Calculated properties

| Crystal | Symmetry | Functional | Electronic density of states near the Fermi level (within about 0.2 eV) [states/eV per atom] |
|---|---|---|---|
| B₂Hf₃N | P3̄m1, no. 164 | AM05 | 0.267 |